[PBEsol+DMFT] Hf₂Mn₃Fe (R3̄m, no. 166), +2% uniaxial strain along [0001]: largest lasting magnetic moment of any d shell in the paramagnetic regime = 0.755 μ_B, maximum short-time (τ = 0) d-shell moment = 2.155 μ_B, m*/m_band = 1.785
[LAK] Ba₃Zr₂PbO₉ (P3̄m1, no. 164) (remark: doubtful: it includes the strain energy of another functional's geometry): ΔH_f = -3.11 eV/atom
[r2SCAN meta-GGA] TaRu₅ (P6̄2m, no. 189) (remark: without LO-TO splitting): ω_max(Γ) = 223 1/cm
[DFT (PBEsol)] Mg₂Ge₂PSb₃ (C2, no. 5): atomic volume = 28.4 A^3/atom
[r2SCAN meta-GGA] AgGaSe₂ (AGSe) (P4̄m2, no. 115): unit-cell parameter a = 3.954 angstrom, c-axis length = 6.352 angstrom, density = 5.610 g/cm3, nearest-neighbor distance averaged over all atoms = 2.488 angstrom [expt.: AgGaSe2 (chalcopyrite, I-42d): density 5.84 g/cm³ (X-ray)]
[DFT (PBEsol)] CdSiP₂ (cadmium silicon phosphide) (Pna2₁, no. 33): atomic volume = 21.0 A^3/atom
[HSE06 hybrid DFT] MoRh2Pt (Cmmm): calculated energy band gap = 0.00 eV
[PET-OMAD-S (machine-learned potential)] Ga₂AlP₂As (I4̄m2, no. 119), -2.25% biaxial strain in the (001) plane: atomic volume = 20.6 A^3/atom